## Cl solute at the Σ13 (510)/[001] symmetrical tilt grain boundary of bcc Mo, on the Mo site under the strongest compression, 1 solute/0.76 nm²
r²SCAN results
remark: this method missed its lab check
energy of the segregated solute minus that of the solute on a substitutional site in bulk Mo: -0.96 eV